Calculated properties

Task: estimate the HSE06 hybrid DFT result for a Ga atom (bonded to 2 N at 1.86 to 1.88 Å and 1 O at 1.91 Å; 1.8 Å from the defect's centre; 1.0 Å into the GaN from the interface at the Ga face (0001) of GaN) at an N vacancy (charge +3; 1.3 Å into the GaN from the interface at the Ga face (0001) of GaN) in a stack of SiO2 on the polar faces of GaN (remark: one small model of the interface; includes a wider rearrangement of the stack; atoms move off their sites).
Answer: intrinsic-atomic-orbital (IAO) charge of Ga (ground state) 1.06 e

Q: What does HSE06 hybrid DFT give for a Ga atom (bonded to 4 O at 1.79 to 1.92 Å; 2.3 Å from the defect's centre; 2.0 Å into the amorphous InGa3Zn2O8 from the interface) at an O vacancy with added 2 F (charge 0; 2.4 Å into the amorphous InGa3Zn2O8 from the interface) in a stack of amorphous HfO2 on amorphous InGa3Zn2O8 (remark: one small model of the interface)?
A: The intrinsic-atomic-orbital (IAO) charge of Ga (ground state) is 1.05 e.